First-principles data

Task: estimate the r2SCAN+rVV10 result for CdClF (P4/nmm).
Answer: energy of formation -1.9 eV/atom

Q: What does optB86b-vdW give for PbZnF6 (R-3)?
A: The energy of formation is -2.1 eV/atom.

Task: estimate the DFT code (r2SCAN) result for beryllium-doped GaSb with a dopant concentration of 10^19.62 cm⁻³, grown at 400 °C and anion share 0.45 (remark: an upper limit).
Answer: log10 of the compensating charge per cm³ 12

Q: What does PBEsol give for Tl knocked out of GaSb at +1% strain?
A: The energy of the Frenkel pair is 2.95 eV.

Q: What does r2SCAN give for NiPtSn<sub>2</sub> (Pnnm)?
A: The energy of formation is -0.4 eV/atom.

Task: estimate the r2SCAN result for TaWSi4 (C2/m).
Answer: net moment 0.0 μB/atom

Q: What does r2SCAN give for α-lithium metaaluminate?
A: The energy of formation is -3.0 eV/atom.
As measured, LiAlO2 (γ, P41212) has a formation enthalpy of -1188.7 kJ/mol (298.15 K, solution calorimetry).

Task: estimate the VASP (PBE, half hole) result for the +0.5%-strained, O-bridged dimer structure HS–Si–O–Si–NH<sub>2</sub>.
Answer: Si 2p shift of the left atom 1.51 eV and Si 2p shift of the right atom 1.27 eV

Task: estimate the VASP (PBEsol) result for Ge grown at 900 °C and doped with B to 10^20.55 cm⁻³.
Answer: log10 of the holes per cm³ 20.55 and acceptor level 0.00685 eV

Task: estimate the DFT code (r2SCAN) result for beryllium-doped GaP with a dopant concentration of 10^17.3 cm⁻³, grown at 1000 °C and anion share 0.3.
Answer: log10 of the holes per cm³ 17.26 and supersaturation -1.32 eV

Q: What does r2SCAN+rVV10 give for NaIO3 (Pnma)?
A: The net moment is 0.0 μB/atom.

Q: What does r2SCAN give for ThAsSe (P4/nmm)?
A: The density is 8.74 g/cm³, the energy above competing phases is 13 meV/atom, the cohesive energy is 5.42 eV/atom and the states at Fermi level is 0.32 per eV per atom.

Task: estimate the VASP (LDA) result for an atom of mercury dislodged from its site in an InAs lattice held at −1.1% strain.
Answer: displacement threshold 6.85 eV, least electron energy that displaces 438 keV, barrier against return 0.303 eV and pair's relaxation volume -18.0 Å³

Task: estimate the r2SCAN result for yttrium oxide sulfide (P6<sub>3</sub>/mmc).
Answer: energy of formation -3.5 eV/atom

Task: estimate the a learned potential, at 300 K with vibrations, on a structure that the potential relaxed and DFT didn't result for LuIr4B4 (P42/n).
Answer: volume at 300 K with vibrations by a learned potential 11.75 Å³ per atom

Task: estimate the r2SCAN result for Pd<sub>13</sub>Tl<sub>3</sub> (Im-3m).
Answer: net moment 0.0 μB/atom

Task: estimate the HSE06, with the vacuum from r2SCAN+rVV10 result for the (010) surface of TaNbO5 (Cm).
Answer: ionisation energy by HSE06 7.69 eV and electron affinity by HSE06 at the most stable face 4.05 eV

Q: What does HSE06 defect energies with mass action give for a crystal of WS<sub>2</sub> with niobium doping of 10^20.7 per cm³, thermally annealed at 600 °C following 1100 °C growth at anion share 1 under hydrogen at 10^−4 bar (remark: hydrogen from H2 or its compound with the anion, whichever gives it the lower chemical potential; in holes, at the solubility limit)?
A: The log10 of the doping limit per cm³ is 20.50.

Q: What does VASP (PBEsol with hybrid band edges) give for sodium-doped SnS with a dopant concentration of 10^17 cm⁻³, grown at 300 °C and anion share 1?
A: The log10 of the holes per cm³ is 18.30 and the supersaturation is -0.486 eV.

Q: What does VASP (PBE) give for the Au/Pd(100) system at a strain of −2%, a growth temperature of 305 K and a deposition flux of 0.1 monolayers/s?
A: The terrace barrier is 0.552 eV, the descent barrier is 0.488 eV, the log10 of the islands per cm² is 12.74, the seed left bare at 1 ML is 6.82 % and the atoms swapped into the seed is 0.0 %.

Task: estimate the r2SCAN result for ZrPt (Cmcm).
Answer: net moment 0.0 μB/atom

Task: estimate the r2SCAN+rVV10 result for B<sub>4</sub>N<sub>4</sub>SrTe (P2<sub>1</sub>/m).
Answer: energy of formation -1.5 eV/atom

Q: What does r2SCAN give for Al<sub>2</sub>ErSi<sub>2</sub> (P-3m1)?
A: The energy of formation is -0.4 eV/atom.

Task: estimate the r2SCAN+rVV10 result for Br<sub>6</sub>Li<sub>3</sub>Lu (C2).
Answer: net moment 0.0 μB/atom